| compound | case | theory | remark | result |
|---|---|---|---|---|
| (2×1)-reconstructed Si(100) surface with each dimer capped by one NH2 and one H and all NH2 on the same side of the row | band of the rock of NH2 bonded to Si (mixed with the Si-N stretch of NH2 bonded to Si; the lower in wavenumber of 2 such; 3 modes per cell) at the reacting site after the step N-H* + MoO2Cl2 → N-MoO2Cl* + HCl, cell area 1.2 nm² | PBEsol | the product may have lower forms | harmonic wavenumber (intensity-weighted mean) 808 cm-1 |
| OH-terminated amorphous SiO2 (4.1 OH nm⁻²) | band of the C-C stretch of CH3 bonded to C (mixed with the N-C stretch of CH3 bonded to N; one mode per cell) at the reacting site before the step O-H* + O-Hf(NEtMe)3* → (O)2Hf(NEtMe)2* + HNEtMe (earlier: Hf(NEtMe)4 binds at O-H and loses NEtMe as HNEtMe), cell area 1.5 nm² | rev-vdW-DF2 | such values missed their lab check in r2SCAN+rVV10; one small patch, and a learned potential made the glass | harmonic wavenumber 1013 cm-1 |